First-principles data

According to B3LYP-D4/C-PCM, the aqueous first transition state for cleaving the In-P bond of InCl₂(H₂O)-PH₂ (an InP cluster) by acid hydrolysis involving H₃O⁺ (3 further explicit waters, etchant at 1 mol/L, hydrolysis; at this point: 2 H transfers) has a r(In–P_leaving) of 2.528 angstrom and an absolute value of the imaginary frequency of 1113 1/cm.

At the B3LYP-D4/C-PCM level, the intermediate along the H₃O⁺-driven acid-hydrolysis pathway for cleaving the In-P linkage of In(OH)₂(H₂O)-PH₂ (cluster model for InP) in aqueous medium (2 further explicit waters, etchant at 1 mol/L, hydrolysis; at this point: with the bond whole and no new group other than water on the metal) shows a r(In–P_leaving) of 2.704 angstrom.